DFT results

With r2SCAN, we obtain for tetragonal NbRhNi2 (space group P4/mmm) a bulk modulus of 242 GPa. With PBEsol, we obtain for TaFe (space group Pm-3m) (spins tetrahedral) a density of states within about 0.4 eV of the Fermi level of 1.037 states/eV per atom and a largest spin moment on one atom of 0.986 μB. Calculations on Yb2Co3NiSi4 (space group C222) with HSE06 (remark: doubtful: it includes the strain energy of another functional's geometry) yield a formation energy of -0.48 eV/atom. With PBEsol, we obtain for orthorhombic Hf2WNi4Ge4 (space group Immm) a density of states within about 0.4 eV of the Fermi level of 0.597 states/eV per atom. With r2SCAN, we obtain for kotulskite (PdTe) (+2.25% shear strain between [1-100] and [0001]) (remark: without LO-TO splitting) a highest zone-center phonon frequency of 166 cm-1. With r2SCAN+SOC, we obtain for monoclinic C6H6Se6 (space group P2_1/c) (on the lattice of C6H6S6) a hole mass (harmonic mean over directions) of 1.424 m_e. Calculations on cubic PbSrInSbO6 (space group F-43m) (on the lattice of PbSrBiSbO6) with HSE06 yield a computed band gap of 1.88 eV. Calculations on Sn4Pb2STe5 (space group P3m1) (+3% uniaxial strain along [11-20]) with r2SCAN yield a volume of 32.7 Å³/atom.